At the r2SCAN level, CaY4ON4 (I4/mmm) shows a calculated density of 5.35 g/cc, a ΔE vs. competing phases of 18 meV atom⁻¹ and an E<sub>coh</sub> of 6.25 eV atom⁻¹.
According to r2SCAN+rVV10, Sr2AsI (R-3m) has a calculated density of 4.42 g/cc, a ΔE vs. competing phases of -63 meV atom⁻¹ and an E<sub>coh</sub> of 3.81 eV atom⁻¹.
According to PBE, half-Heusler LiMgSb (F-43m) has a calculated density of 3.44 g/cc and an E<sub>coh</sub> of 2.51 eV atom⁻¹.
According to r2SCAN+rVV10, LiLuSe<sub>2</sub> (No. 166) has a calculated density of 6.48 g/cc and an E<sub>coh</sub> of 4.81 eV atom⁻¹.
At the PBE level, Li<sub>2</sub>Fe<sub>5</sub>F<sub>12</sub> (No. 12) shows a calculated density of 3.84 g/cc, a ΔE vs. competing phases of 94 meV atom⁻¹ and an E<sub>coh</sub> of 4.30 eV atom⁻¹.
At the r2SCAN+D4 level, POCl3 (Pnma) shows a calculated density of 1.98 g/cc and a ΔE vs. competing phases of 13 meV atom⁻¹.
According to r2SCAN+rVV10, Sr<sub>2</sub>Sc<sub>2</sub>S<sub>5</sub> (No. 63) has a calculated density of 3.41 g/cc, a ΔE vs. competing phases of 74 meV atom⁻¹ and an E<sub>coh</sub> of 5.38 eV atom⁻¹.
At the r2SCAN level, ZnSi<sub>4</sub>C<sub>3</sub>N<sub>2</sub> (No. 36) shows a calculated density of 3.89 g/cc, a ΔE vs. competing phases of 64 meV atom⁻¹ and an E<sub>coh</sub> of 5.79 eV atom⁻¹.